According to kinetic Monte Carlo on BEEF-vdW (VASP), oxygen adsorbed on a single atomic layer of molybdenum on tungsten (110) after a dose of 10 langmuir of O₂ at 300 kelvin has an O coverage of 0.80 ML.

According to kinetic Monte Carlo on BEEF-vdW (VASP), O/Co(0001) (3 L O₂ at 350 K) has an O coverage of 0.33 ML.

According to kinetic Monte Carlo on r2SCAN (VASP), oxygen on a monolayer of Pd on Au(111), after 10 L of O2 at 450 K has an O coverage of 0.12 ML.

At the kinetic Monte Carlo on PET-MAD (a learned potential) level, O/Ti(0001) (300 L O₂ at 600 K) shows an O coverage of 0.68 ML.

According to kinetic Monte Carlo on the mean of r2SCAN and BEEF-vdW, oxygen on Ru(0001), after 30 L of O2 at 400 K has an O coverage of 0.67 ML.

According to kinetic Monte Carlo on the mean of r2SCAN and BEEF-vdW, O/Pt(111) (3 L O₂ at 350 K) (remark: a saddle wasn't confirmed) has an O coverage of 0.00 ML.

According to kinetic Monte Carlo on PET-MAD (a learned potential), oxygen adsorbed on a single atomic layer of platinum on ruthenium (0001) after a dose of 30 langmuir of O₂ at 400 kelvin has an O coverage of 0.41 ML.

At the kinetic Monte Carlo on the mean of r2SCAN and BEEF-vdW level, oxygen on Re(0001), after 3 L of O2 at 200 K (remark: a saddle wasn't confirmed) shows an O coverage of 0.54 ML.

According to kinetic Monte Carlo on r2SCAN (VASP), O/Rh(111) (255 L O₂ at 200 K) has an O coverage of 0.44 ML.

At the kinetic Monte Carlo on the mean of r2SCAN and BEEF-vdW level, oxygen on a monolayer of Pd on Pt(111), after 30 L of O2 at 200 K (remark: a saddle wasn't confirmed) shows an O coverage of 0.04 ML.

According to kinetic Monte Carlo on BEEF-vdW (VASP), O/Mo(110) (300 L O₂ at 600 K) has an O coverage of 0.99 ML.

At the kinetic Monte Carlo on BEEF-vdW (VASP, hop ceiling: 10) level, oxygen adsorbed on a single atomic layer of rhodium on platinum (111) after a dose of 300 langmuir of O₂ at 600 kelvin shows an O coverage of 0.77 ML.

At the kinetic Monte Carlo on r2SCAN (VASP) level, O/Ni(111) (30 L O₂ at 200 K) shows an O coverage of 0.44 ML.

At the kinetic Monte Carlo on BEEF-vdW (VASP) level, oxygen adsorbed on a single atomic layer of platinum on iridium (111) after a dose of 10 langmuir of O₂ at 450 kelvin shows an O coverage of 0.00 ML.

According to kinetic Monte Carlo on r2SCAN (VASP), oxygen on Pd(111), after 1 L of O2 at 700 K has an O coverage of 0.02 ML.

According to kinetic Monte Carlo on the mean of r2SCAN and BEEF-vdW, oxygen adsorbed on a single atomic layer of palladium on ruthenium (0001) after a dose of 3 langmuir of O₂ at 350 kelvin has an O coverage of 0.00 ML.

At the kinetic Monte Carlo on BEEF-vdW (VASP) level, oxygen adsorbed on a single atomic layer of rhodium on ruthenium (0001) after a dose of 10 langmuir of O₂ at 450 kelvin shows an O coverage of 0.33 ML.

According to kinetic Monte Carlo on the mean of r2SCAN and BEEF-vdW, O/V(110) (300 L O₂ at 250 K) (remark: a bulk oxide is more stable) has an O coverage of 1 ML.

According to kinetic Monte Carlo on r2SCAN (VASP, hop ceiling: 3), oxygen adsorbed on a single atomic layer of rhodium on iridium (111) after a dose of 720 langmuir of O₂ at 600 kelvin has an O coverage of 0.56 ML.

At the kinetic Monte Carlo on BEEF-vdW (VASP) level, oxygen on Ir(111), after 41 L of O2 at 255 K shows an O coverage of 0.52 ML.

At the kinetic Monte Carlo on BEEF-vdW (VASP, lattice side: 96, runs: 32) level, O/Zr(0001) (42 L O₂ at 300 K) shows an O coverage of 0.99 ML.